{"formula": "Sc4GeTe3", "sg": "Cmmm", "case": "ordered Immm structure with 42% unlike-atom pairs", "xc": "DFT (PBEsol)", "calculated VBM–CBM gap [eV]": 0.0}
{"formula": "MnCo2In", "sg": "Fm-3m", "xc": "HSE06 hybrid DFT", "density of states within about 0.2 eV of the Fermi energy [states/eV per atom]": 0.244, "spin polarisation in the vicinity of the Fermi level [%]": -1.26, "largest atomic spin magnetic moment [Bohr magnetons]": 4.176}
{"formula": "Mg2AgAuS4", "sg": "Cmmm", "xc": "r2SCAN meta-GGA", "remark": "doubtful: the gap is so narrow that the bands may be inverted", "hole conductivity effective mass (directional harmonic mean) [m_e]": 0.663}
{"formula": "CsHgCl3", "sg": "Pm-3m", "case": "on the lattice of CsPbCl3", "xc": "DFT (PBEsol)", "minimum optical phonon frequency ω_min at the Γ point (imaginary modes negative) [cm-1]": -35.53}
{"formula": "ScTaMo4", "sg": "C2/m", "xc": "PET-OMat-S (machine-learned potential)", "modulus of rigidity (Hill average) [GPa]": 71.03, "Young's modulus (Voigt–Reuss–Hill average) [GPa]": 188.7, "νH": 0.328, "polycrystalline longitudinal sound velocity [km/s]": 5.264, "vt (polycrystal) [km/s]": 2.663, "Debye temperature from elastic wave velocities [K]": 346.7}
{"formula": "Ru5CuAl6", "sg": "Cmmm", "xc": "DFT (PBEsol)", "atomic volume [A^3/atom]": 13}
{"formula": "Sc4SnPTe2", "sg": "P2/m", "xc": "HSE06 hybrid DFT", "heat of formation [eV per atom]": -1.3}
{"formula": "Sn2Pt3S4Se6", "sg": "P3m1", "xc": "HSE06+D3(BJ)", "remark": "doubtful: it includes the strain energy of another functional's geometry", "heat of formation [eV per atom]": -0.5}
{"formula": "BaYSe2H", "sg": "P4/mmm", "xc": "PET-MAD-S 1.6+D3(BJ) (machine-learned potential)", "heat of formation [eV per atom]": -1.9}
{"formula": "ordered TiP0.5Sb0.5", "sg": "P63/mmc", "xc": "r2SCAN meta-GGA", "density of states within about 0.2 eV of the Fermi energy [states/eV per atom]": 0.355}
{"formula": "In4BP2As3", "sg": "R3m", "xc": "HSE06 hybrid DFT", "density of states within about 0.2 eV of the Fermi energy [states/eV per atom]": 0.027}
{"formula": "bismuth ferrite (BiFeO3)", "sg": "R3m", "expt.": "BiFeO3 (perovskite): saturation moment per atom 0.01 μB (in a saturating field, 5 K, weak ferromagnetism of canted antiferromagnet, epitaxial film, SQUID magnetometry)", "xc": "MS-B86bl", "magnetization M [μB/atom]": 1.0}